Calculated properties

We ran r2SCAN with half a core hole on an O atom (neighbours Zn at 2.07 Å (which has 4 O), In at 2.11 Å (4 O), In at 2.12 Å (4 O), Zn at 2.23 Å (4 O); 2.32 Å from the defect) at an O vacancy (charge +2; the missing O was bonded to 3 In and 1 Zn; nearest metals In at 2.3 Å, In at 2.4 Å, In at 2.7 Å, Zn at 2.8 Å and Zn at 3.2 Å) in amorphous indium-zinc oxide (1:5 In:Zn) (1 eV line broadening, absolute energy scale set by the measured peak of ZnO) (remark: such values missed their lab check; a learned potential made the glass) and found that its leading-edge position of the O K-edge XAS at σ_abs = 0.25 Mb is 530.77 eV, its O K-edge absorption centroid position in the 528–548 eV window is 538.16 eV, its O K-edge XANES peak energy (peak 1 of 3) is 535.6 eV, its O K-edge absorption peak energy (2nd of 3 peaks) is 537.2 eV and its O K-edge XANES peak position (peak 3 of 3) is 544.2 eV.
We ran RPBE//rev-vdW-DF2 on CH3NH2 adsorbed on Al-terminated NiAl(100) (remark: the same calculation in rev-vdW-DF2 missed its lab check on binding energies) and found that its adsorption Gibbs free energy ΔG_ads(T, p) at T = 200 °C and p = 10 Pa, harmonic approximation is 0.33 eV, its adsorption Gibbs free energy ΔG_ads(T, p) at T = 300 °C and p = 10 Pa, harmonic approximation is 0.58 eV and its adsorption Gibbs free energy ΔG_ads(T, p) at T = 400 °C and p = 10 Pa, harmonic approximation is 0.82 eV.
When gaseous SbCl2(OiPr)⁺ (doublet, cation of: dichloro(isopropoxo)antimony) is calculated with ωB97X-D3(BJ) (remark: the ion is at best metastable), the shortest central atom–ligand distance d(Sb–Cl) is 2.279 Å, the max. central atom-ligand distance d(Sb-Cl) is 2.289 Å, the antimony–oxygen distance is 2.120 Å, the Cl–Sb–Cl valence angle is 98 °, the smallest ∠(Cl–Sb–O) is 90 ° and the maximum bond angle θ(Cl-Sb-O) is 94 °.
When O vacancy with 2 added F atoms near the monoclinic HfO₂(001)/amorphous SiO₂ interface (defect depth 2.5 Å from interface 1, host m-HfO₂) is calculated with HSE06 hybrid DFT (remark: one site in one model; involves a charge at which the stack's own anions bond to each other; this method missed its lab check), the ε(+2/+1) − E_VBM (monoclinic HfO₂) is 0.92 eV.
We ran RPBE//r2SCAN+rVV10 on the etch step *RuCl3 + *Cl → RuCl4(g) (the Ru is an adatom, and takes Cl from the terrace) on Ru(10-10) bearing 6.5 terrace Cl per nm² (A = 0.92 nm² per surface cell) (remark: not checked against measurements; a structure isn't fully relaxed; its electronic state is in doubt; r2SCAN+rVV10's magnetism here may be an artefact; the open-shell product is less sure) and found that its Ea,overall (largest rise from any state to a later one, incl. desorption) is 2.60 eV.
When an O atom (in C3H9O4Si; bonded to O and Si) of the adsorbed product of the step O-SiMe2(OMe)* + O3 → O-SiMe(OMe)(OOOMe)* (earlier: SiMe2(OMe)2 binds at O-H and loses OMe as MeOH) on SiO₂(101) (α-cristobalite, single SiOH: 4.9 nm⁻²) (coverage = 0.61/nm2) is calculated with HSE06 ΔSCF on r2SCAN+rVV10 geometries (remark: not checked against measurements; the product may have lower forms; less sure, as electrons probably drifted into a level that the hole pulls down), the O 1s core-electron binding energy shift (ΔCEBE) relative to O bound to O in an isolated O₃ molecule is -2.74 eV.
When Si_Mo-V_Mo pair in tetragonal MoSi₂ [I4/mmm] is calculated with r2SCAN meta-GGA (remark: this method missed its lab check on diffusion in compounds; a lower path may exist), the migration barrier perpendicular to the c axis is 4.42 eV, the basal-plane migration barrier relative to the lowest metastable state on the path is 4.06 eV and the Em along c is 6.59 eV.
We ran DD-r2SCAN on the Be–Mg complex (Be_Ga–Mg_Ga) in β-Ga₂O₃ [C2/m] (most favourable atomic arrangement for each defect charge) (remark: not checked against measurements) and found that its (0/−) thermodynamic transition level above the valence band edge is 1.81 eV, its dε(0/-1)/dP, referenced to the VBM is -17 meV/GPa and its pressure coefficient of EC − ε(0/-1) is 62 meV/GPa.
When an unsupported (101) nanosheet comprising 3 cationic layers of t-HfO₂ (P42/nmc) (orientation given for a 3.6 × 3.6 × 5.2 Å bulk cell, each surface carrying 4 adsorbed H₂O per 45 Å²) is calculated with LDA on r2SCAN+rVV10 geometries (remark: the same calculation in r2SCAN+rVV10 missed its lab check; the bare film is only metastable; it may have no barrier to the lower form; only metastable), the integral adsorption energy per H₂O, starting from the uncovered film (negative for exothermic uptake) is -1.494 eV.
We ran PBEsol (partly with r2SCAN force constants) + T-matrix and Boltzmann transport on a Re-on-C substitution (Re_C) in 4H-SiC [P6₃mc] (polytype 4H, Re relaxed away from the quasi-cubic C position, defect charge +1, 2 unpaired electrons, 1×10²⁰ defects per cm³, phonon scattering by carriers excluded, mean over directions) (remark: the same calculation in r2SCAN missed its lab check on dopants that give free carriers; the defect's scattering is probably a little low; leaves out scattering by the defect's spin or reorientation; from a small supercell, whose images affect the defect strongly) and found that its drop in κ_lat at T = 300 K is 76 % and its Δ(1/κ) at 300 K is 7.6 m K/kW.
When a Ga atom (with a share of the trapped electrons; neighbours O at 1.89, 1.92 and 1.94 Å; nearest metal Zn at 2.46 Å; 1.58 Å from the defect) at an O vacancy holding one H (charge -1; as H on metal; the missing O was bonded to 1 Ga and 3 Zn; nearest metals Ga at 1.6 Å, Zn at 1.7 Å, Zn at 2.1 Å, Zn at 2.2 Å and Zn at 3.0 Å) in amorphous Ga-Zn oxide (Ga:Zn = 1:5) is calculated with LAK ΔSCF on r2SCAN geometries (remark: not checked against measurements; a learned potential made the glass; it may ionize in a larger cell; metals trap two of the electrons, and in HSE06 such forms are almost never as stable as charge +1; without the cell's charged background, about 0.2 eV higher per unit of positive charge), the ΔBE(Ga 2p) relative to the Ga mean in the defect-free film is -0.81 eV.
When the reaction Si-O + H2S → Si-SH + H-O of one molecule with one Si-O bond in SiO₂ (amorphous, Si:OH = 6:1, model formula Si₃₆O₇₅H₆) (in the product state after cleavage of one typical Si–O bond (length 1.59 Å, Si–O–Si angle 172°, Si center bound to 4 O, departing O to 2 Si)) is calculated with r2SCAN+rVV10 (remark: the glass is a bond-switching model; the attacked bond doesn't fully break), the Si–O distance for the scissile bond (attacked to departing atom) is 1.93 Å, the interatomic distance from the attacked Si center to the S of the reacting molecule is 2.20 Å, the S–H distance (S from the molecule, H the transferred atom) is 3.63 Å and the interatomic distance between the departing O and the migrating H is 0.98 Å.
We ran PBE0-D4//rev-vdW-DF2 on gaseous LiC10H28NOSi2 in the saturated vapor over solid Li2(hmds)2(C4H10O)2 (C4H10O has SMILES CCOCC) (molecular solid, P-4n2, 2 f.u. per primitive cell) (remark: the same calculation in rev-vdW-DF2 missed its lab check on differences between like compounds; melting and decomposition are ignored; this method overstates metal-organics' vapor pressures, on average over tenfold; a very soft mode may overstate the entropy and pressure) and found that its yi at T_sat(1 Torr) is 0.038.
We ran r2SCAN meta-GGA on an In atom (bonded to 6 O; 3.77 Å from the defect) at an O vacancy (charge +2; the missing O was bonded to 1 In and 2 Ga; nearest metals Ga at 2.1 Å, Ga at 2.2 Å, In at 2.3 Å, Ga at 3.2 Å and In at 3.5 Å) in amorphous In-Ga oxide (In:Ga = 2:1) (remark: such values missed their lab check, which had only other elements; a learned potential made the glass) and found that its ¹¹⁵In C_Q is 178 MHz and its quadrupolar asymmetry parameter ηQ is 0.25.
We ran r2SCAN+rVV10 with HSE06 band edges on a Bi-on-As substitution (Bi_As) in α-As₂Se₃ (Wyckoff position 4e, coordinated by 3 Se at 2.43 Å on average) and found that its only stable charge state is 0.00 e.
When the gas-phase protolysis GaF3 + H2O2 → Ga(OOH)F2 + HF is calculated with ωB97X-D3(BJ), the ΔS of reaction at 1 bar and 298 K is -7.8 J/(mol K) and the ΔZPE of reaction is -5.3 kJ/mol.
We ran r2SCAN+rVV10 on Hf₀.₅Zr₀.₅O₂:(Al,H) in the polar Pca2₁ phase, 6.25% cation-site Al and 3.12% anion-site H (cell relaxed to zero stress, single Hf₁₅Zr₁₅Al₂O₆₂H₂ SQS, all units switched together via the tetragonal structure) (remark: this method missed its lab check; real films switch at far lower fields) and found that its intrinsic coercive field from the maximum slope of the switching path, forward is 9.2 MV/cm and its Ec,int from the path's maximum slope, backward direction is 6.8 MV/cm.
We ran rev-vdW-DF2 on SiH3N(CH3)2 adsorbed on Si-terminated PtSi(011) (axes b < a < c) precovered with 3.8 PF3 per nm² (1.58 nm² cell) (remark: the layer rearranges into a lower form than its reference) and found that its sum of net atomic Bader charges over the adsorbate is 0.06 e, its adsorption-induced work function change is -0.63 eV and its highest harmonic wavenumber of the adsorbate is 3100 cm-1.
We ran r2SCAN meta-GGA on Cl on O's site next to Ga on Al's site in alpha-Al2O3 [R-3c] (charge +1) (remark: such values missed their lab check) and found that its initial-state ΔBE(O 1s) w.r.t. perfect crystal (one atom at r = 2.1 Å from defect center, 3rd highest value of 3 site types at this r) is 0.41 eV, its initial-state O 1s core-level shift (ΔBE) from pristine bulk for one atom in the shell 2.1 Å from the defect center, ranked 2nd of the shell's 3 site classes by decreasing value is 0.50 eV, its O 1s EB(defective) − EB(pristine), initial state only, 2-atom average for the highest-valued of 3 kinds of site at 2.1 Å from the defect centre is 0.77 eV, its initial-state O 1s BE shift vs. pristine bulk (one atom, 2.8 Å from defect center) is 0.50 eV, its initial-state O 1s BE shift vs. pristine bulk (one atom, 2.9 Å from defect center) is 0.83 eV and its initial-state contribution to the O 1s XPS binding-energy shift from the pristine crystal, averaged over 2 atoms 3.3 Å from the defect centre is 0.45 eV.
We ran DFT-LDA on wurtzite AlN with Mg on 8.33% of the cation sites and Si on 8.33% of the cation sites ((0001) film at +2% biaxial strain, one quasi-random Al40Mg4Si4N48 cell, uniform polarization reversal through the layered hexagonal structure) (remark: not checked against measurements) and found that its transition-state energy for polarization switching, relative to the initial polar state is 241.5 meV per formula unit, its relative energy of the reversed state (initial state = 0, dopants not redistributed) is 2.1 meV per formula unit and its Ps along c (ΔP/2) is 126.1 μC cm⁻².
When ZrBr₃ on Al-terminated D0₂₃-ZrAl₃(110) is calculated with r2SCAN+rVV10//rev-vdW-DF2 (remark: the same calculation in rev-vdW-DF2 missed its lab check), the adsorption energy ΔE_ads (exothermic negative) is -3.05 eV and the ΔEf (vs. Zr(s), HBr(g), H₂(g)) is -6.17 eV.
We ran transition-state theory on HSE06-D3(BJ)//r2SCAN+rVV10 on the reaction Ga(CH3)3(g) → Ga(CH3)2* + CH3* (dissociative adsorption; Ga(CH3)2 goes to the N atom and CH3 to the B atom) at two bonded surface atoms (bare B and bare N) on GaN(10-10) surface without adsorbates (lateral cell area of 1.32 nm²) (remark: r2SCAN+rVV10 missed its lab check on barriers) and found that its common logarithm of the barrier-crossing frequency per free site, in s⁻¹, from the gas at 1 Torr and 700 °C is 2.1, its common logarithm of the barrier-crossing frequency per free site, in s⁻¹, from the gas at 1 Torr and 900 °C is 1.6, its common logarithm of the barrier-crossing frequency per free site, in s⁻¹, from the gas at 1 Torr and 1100 °C is 1.3, its lg(k/s⁻¹), adsorbed state → TS, at 700 °C is 8.0, its lg(k/s⁻¹), adsorbed state → TS, at 900 °C is 8.8 and its lg(k/s⁻¹), adsorbed state → TS, at 1100 °C is 9.3.
We ran LAK on r2SCAN geometries on an In atom (bonded to 5 O and 1 H; to 5 O without the defect; 1.88 Å from the defect) at an O vacancy holding one H (charge -1; as H on metal; the missing O was bonded to 1 In and 2 Zn; nearest metals Zn at 1.6 Å, Zn at 1.8 Å, In at 1.8 Å, In at 2.8 Å and Zn at 2.8 Å) in amorphous In-Ga-Zn oxide (In:Ga:Zn = 1:1:4) (remark: such values missed their lab check, which had only other elements; a learned potential made the glass; metals trap two of the electrons, and in HSE06 such forms are almost never as stable as charge +1) and found that its ¹¹⁵In C_Q is 244 MHz.
We ran r2SCAN with semicore states on an O atom (bonded to 4 In at 2.12 to 2.17 Å) in amorphous In2O3 (defect-free, quenched sample 6) (remark: such values missed their lab check; a learned potential made the glass; the sign means little, as η is near 1) and found that its ¹⁷O quadrupolar coupling constant C_Q is -1.72 MHz.
When gaseous TiF3(NH3) (name: amminetrifluorotitanium) is calculated with binary-encounter-Bethe (BEB) theory on G0W0 levels//ωB97X-D3(BJ) (remark: not checked against measurements), the total electron-impact ionization cross section at the peak is 10.3 Å² and the incident electron energy at maximum ionization cross section is 104 eV.
When one selenium atom on free-standing monolayer hexagonal BN with a 21.8° tilt boundary made of pentagons and heptagons, with N–N bonds (from-below landing site, relaxed defect with distinguishable upper and lower sides) is calculated with HSE06-D3(BJ) on r2SCAN+rVV10 geometries (remark: bonds of the sheet break open; the gap may be that of the cell's other boundary), the theoretical occupied–unoccupied gap at the Brillouin-zone centre (96-atom periodic sheet) is 4.24 eV.
When the etch step (*Ge)(*Si)(*SiH)GeH + H2O(g) → (*Ge)(*Si)GeH(OH) + *SiH2 (H2O breaking the Ge-Si dimer bond) on H/Si₀.₅Ge₀.₅(100)-(2×1) at a coverage of one H on each dimer atom (initial Ge coordination: H 1.54, Si 2.40, Si 2.46, Ge 2.44 Å, 2.46 Å bond broken, cell area 1.22 nm²) is calculated with r2SCAN+rVV10 (remark: one random arrangement of the alloy), the product Ge-O bond length (new bond) is 1.81 Å and the product Si-H bond length (new bond) is 1.48 Å.
When Hf_Zr in a-Ru₅₀Zr₅₀ (avg. over sites) is calculated with r2SCAN meta-GGA (remark: not checked against measurements; a learned potential made the glass; only 1 site gave a value), the E_sub (vs. bulk Hf and bulk Zr) is -0.04 eV.
When an N vacancy decorated with 2 H atoms in the interfacial region of Si₃N₄ on the polar faces of GaN (in the GaN, 1.4 Å away from interface 1 with Si₃N₄, gallium face (0001)) is calculated with TASK (remark: one site in one model; the passivant doesn't stay bonded at the defect; its depth differs with its charge; the same calculation in HSE06 missed its lab check), the Et − Ev (+3/+1), GaN is 1.41 eV.
We ran binary-encounter-Bethe (BEB) theory on G0W0 levels//ωB97X-D3(BJ) on gaseous Nb(O)Et3 (name: triethyloxoniobium) (remark: not checked against measurements) and found that its rate coefficient for ionization by electron impact (Maxwell–Boltzmann distribution, k_BT_e = 2 eV) is 6.5e-16 m³/s, its rate coefficient for ionization by electron impact (Maxwell–Boltzmann distribution, k_BT_e = 3 eV) is 5.3e-15 m³/s, its rate coefficient for ionization by electron impact (Maxwell–Boltzmann distribution, k_BT_e = 5 eV) is 3.4e-14 m³/s and its rate coefficient for ionization by electron impact (Maxwell–Boltzmann distribution, k_BT_e = 10 eV) is 1.8e-13 m³/s.
We ran HSE06 hybrid DFT on the N–vacancy complex (N_O–v_Mg) in periclase (MgO) (charge -1, spin 1, about C2v symmetry, nucleus: Mg with 5 O at 2.01 to 2.09 Å and 1 N at 2.24 Å, 2.24 Å from the atom with the most spin) and found that its ²⁵Mg NQCC is 4.64 MHz, its electric field gradient asymmetry parameter is 0.05, its integrated spin magnetization in the atom's Voronoi volume is 0.031 electrons, its integrated s spin density inside the atomic PAW sphere is 0.001 electrons, its p contribution to the site's PAW-sphere spin magnetisation is 0.005 electrons and its atomic d spin population ρd (PAW sphere) is 0.004 electrons.
When the reaction CuCl* + Al* → AlCl* + Cu* on Al/Cu-terminated η2-CuAl(001) (axes b < c < a) is calculated with RPBE//rev-vdW-DF2 (remark: this method puts whole depositions too far uphill), the ΔrE for separately adsorbed species is 0.37 eV.